Simulation summary

Formula & System & Functional & Remark & Result \\
\hline
addition of one C$_2$H$_2$N$_3$⁻ ligand to [Cu(H$_2$O)$_4$]⁺ in water to form neutral [Cu(C$_2$H$_2$N$_3$)(H$_2$O)] with loss of 3 H$_2$O & ligand, in any protonation state: 1,2,3-triazole & LC-ωPBE-D3(BJ)/SMD//B3LYP-D4 with no outer waters & the same calculation in ωB97M-V/SMD missed its lab check; the method's mean absolute error on like measurements is 8.8 log units & common logarithm of the equilibrium binding constant at 25 °C 14.8 \\
β-Si$_3$N$_4$(0001) with a NH$_2$ coverage of 6.0 nm⁻² and a NH coverage of 6.0 nm⁻² & etch step (*N)SiF3 + NH3(g) → *NH + SiF3(NH2)(g) (NH3 breaking the last Si-N back bond; once the site has reacted with 2 HF), 1.50 nm² cell & ωB97M-V//r2SCAN+rVV10 with a CCSD(T) cluster correction & not checked against measurements & E$_{ads}$ of the reactant prior to reaction (more negative = stronger binding) -0.53 eV; overall reaction energy, separated reactants to separated products 0.23 eV \\
magnesium aluminate spinel & substitutional La on the Al site ($\mathrm{La_{Al}}$) & DD-RSH-CAM & this charge state isn't settled & nearest-neighbour La–O distance, charge state +2 2.20 angstrom; off-center displacement of La (charge state +2) 0.06 angstrom; nearest-neighbour La–O distance, charge state +1 2.22 angstrom; off-center displacement of La (charge state +1) 0.07 angstrom; nearest-neighbour La–O distance, charge state 0 2.28 angstrom; off-center displacement of La (charge state 0) 0.01 angstrom \\
hydroxylated alpha-Al$_2$O$_3$ (0001) surface with 15.3 bridging OH groups per square nanometre & reaction O-H* + TaCl5 → O-TaCl4* + HCl (first ligand exchange), 1.37 nm² cell & RPBE//r2SCAN+rVV10 & r2SCAN+rVV10 missed its lab check on barriers; a lower path may exist & transition-state energy relative to an intermediate 0.60 eV; E$_{TS}$ − E(separated reactants) 0.45 eV; reverse barrier relative to an intermediate state 0.52 eV; overall reaction barrier, maximum energy rise from any state to a subsequent state, including product desorption 0.60 eV \\